Simulation summary

GGA-PBEsol predicts that the band of the torsion of OH bonded to Zr (one mode per cell) at the reacting site after the step Zr-O-H* + HfCl4 → Zr-O-HfCl3* + HCl (earlier: ZrCl4 binds at O-H and loses Cl as HCl, then H2O replaces the grafted group's Cl with OH, releasing HCl (three times)) on hydroxylated α-cristobalite SiO2(101) (single silanols, 4.9 OH/nm²) (cell area 1.6 nm²) (remark: not checked against measurements; the product may have lower forms; less sure, as it couples to atoms that were held) has an out-of-plane IR intensity per cell of 1.8 km/mol.
r²SCAN+rVV10 gives the band of the bend of SiH bonded to three Si (4 modes per cell) at the reacting site after the step SiH3CH3(g) → SiH3* + CH3* (at two bonded surface atoms (bare Si and bare Si)) on otherwise H-saturated Si(110) surface (cell area 1.3 nm²) (remark: not checked against measurements; the product may have lower forms) an out-of-plane IR intensity per cell of 2.9 km/mol.